DFT-HSE06 gives a neutral In vacancy in rhombohedral InAlAsSb (space group R3m) (28-atom host supercell) a total spin moment per cell of 3 μB and a maximum atom-resolved spin moment of 0.303 μB.

WC gives a N-on-O substitution (1-fold site) in orthorhombic CdSeO3 (space group Pnma) (x_N = 8.33%) a total spin moment per cell of 1 μB and a maximum atom-resolved spin moment of 0.680 μB.

r²SCAN+D3(BJ) predicts that neutral Ti on the Sn site (next to 6 S) in trigonal TiSnS3Se (space group P3m1) (36-atom host supercell) has a total spin moment per cell of 0.087 μB and a maximum atom-resolved spin moment of 0.051 μB.

DFT-r2SCAN gives a Zn-on-Ga substitution (site 2 of 7) in rhombohedral Ga7AlN2P6 (space group R3m) (x_Zn = 4.76%) (remark: doubtful) a total spin moment per cell of 0.133 μB and a maximum atom-resolved spin moment of 0.019 μB.

MS2 gives a neutral Al-on-As antisite in wurtzite AlAs (space group P63mc) (36-atom cell) a total spin moment per cell of 2 μB and a maximum atom-resolved spin moment of 0.200 μB.

PBE0 predicts that a Mg-on-Sn substitution in tetragonal ordered Si0.5Ge0.25Sn0.25 (space group P-4m2) (12.5% Mg doping, +2% biaxial strain in the (001) plane) (remark: doubtful) has a total spin moment per cell of 0.249 μB and a maximum atom-resolved spin moment of 0.012 μB.

DFT-r2SCAN gives a neutral Li interstitial in cubic Gd2O3 (40-atom host supercell) (remark: doubtful) a total spin moment per cell of 112 μB and a maximum atom-resolved spin moment of 6.865 μB.

LDA+U predicts that a Si-on-B substitution in hexagonal K3B2Ta3O12 (space group P-62m) (1 in every 4 substituted) (remark: doubtful) has a total spin moment per cell of 0.014 μB and a maximum atom-resolved spin moment of 0.002 μB.

DFT (LDA) predicts that P substituting for S (next to 3 Zr) in ZrTiS4 (space group P-3m1) (1 in 16) (remark: doubtful) has a total spin moment per cell of 0.310 μB and a maximum atom-resolved spin moment of 0.059 μB.

DFT-PBE gives a Ge-on-Al substitution (4-fold site) in theta-Al2O3 (space group C2/m) (x_Ge = 8.33%) a total spin moment per cell of 0.969 μB and a maximum atom-resolved spin moment of 0.158 μB.

DFT-PBEsol gives a N-on-O substitution (site 3 of 3) in orthorhombic HfSn3O8 (space group C222) (x_N = 4.17%) a total spin moment per cell of 1 μB and a maximum atom-resolved spin moment of 0.681 μB.

DFT-r2SCAN gives a neutral Cu vacancy in rhombohedral CuAlTi2O6 (space group R3) (40-atom host supercell) a total spin moment per cell of 1 μB and a maximum atom-resolved spin moment of 0.292 μB.